We ran r²SCAN ΔSCF on r²SCAN+rVV10 geometries on a Fe atom (in C8H17FeN2; bonded to 2 N, and to 2 O of the surface) of the adsorbed product of the step O-H* + Fe(iPr-amd)2 → O-Fe(iPr-amd)* + HiPr-amd (iPr-amd = N,N'-diisopropylacetamidinato) on (101) surface of α-cristobalite SiO2 with a single-silanol density of 4.9 nm⁻² (θ = 0.61 nm⁻²) (remark: not checked against measurements; the product may have lower forms; less sure, as electrons probably drifted into a level that the hole pulls down; about the mean of a spin-split line; functionals disagree widely; less sure for a transition metal in a compound) and found that its core-level Fe 2p3/2 binding-energy shift (relative to Fe bonded to 5 C in gaseous Fe(CO)5) is -1.71 eV and its final-state (screening) part of the Fe 2p3/2 shift (relative to Fe bonded to 5 C in gaseous Fe(CO)5) is 0.20 eV.